Within DFT (r2SCAN), germanium (Im-3m) is found to have a formation enthalpy of 0.58 eV/atom.